Computed values

GGA-PBEsol predicts that Cr substituting for Co in CoSi2 (cobalt silicide) (Fm-3m) (remark: not checked against measurements; it's magnetic in only some functionals) has a formation energy relative to that of Cr's most stable site (extreme Co-rich limit, where a native defect costs no energy) of 2.25 eV, a formation energy relative to that of Cr's most stable site (extreme Si-rich limit, where a native defect costs no energy) of 1.40 eV and a formation energy relative to that of Cr's most stable site (chemical potentials midway between their two extremes) of 1.82 eV.

RPBE predicts that Cr substituting for Cu in Cu-Al compound CuAl2 (I4/mcm) (remark: not checked against measurements; it's magnetic in only some functionals) has a formation energy relative to that of Cr's most stable site (extreme Cu-rich limit, where a native defect costs no energy) of 0.59 eV, a formation energy relative to that of Cr's most stable site (extreme Al-rich limit, where a native defect costs no energy) of 0.00 eV and a formation energy relative to that of Cr's most stable site (chemical potentials midway between their two extremes) of 0.02 eV.

GGA-PBEsol gives Cr substituting for Sc in Al-Sc compound Al3Sc (Pm-3m) (remark: not checked against measurements) a formation energy relative to that of Cr's most stable site (extreme Al-rich limit, where a native defect costs no energy) of 0.00 eV, a formation energy relative to that of Cr's most stable site (extreme Sc-rich limit, where a native defect costs no energy) of 1.85 eV and a formation energy relative to that of Cr's most stable site (chemical potentials midway between their two extremes) of 0.16 eV.

r2SCAN meta-GGA gives Cr substituting for Si in TiSi2 (titanium silicide) (Fddd) (a < b < c) (remark: not checked against measurements; it's magnetic in only some functionals) a formation energy relative to that of Cr's most stable site (extreme Ti-rich limit, where a native defect costs no energy) of 0.00 eV, a formation energy relative to that of Cr's most stable site (extreme Si-rich limit, where a native defect costs no energy) of 5.22 eV and a formation energy relative to that of Cr's most stable site (chemical potentials midway between their two extremes) of 2.48 eV.

GGA-PBEsol predicts that Cr on Mo's site in MoSi2 (I4/mmm) (remark: not checked against measurements) has a formation energy relative to that of Cr's most stable site (extreme Mo-rich limit, where a native defect costs no energy) of 1.66 eV, a formation energy relative to that of Cr's most stable site (extreme Si-rich limit, where a native defect costs no energy) of 0.00 eV and a formation energy relative to that of Cr's most stable site (chemical potentials midway between their two extremes) of 0.00 eV.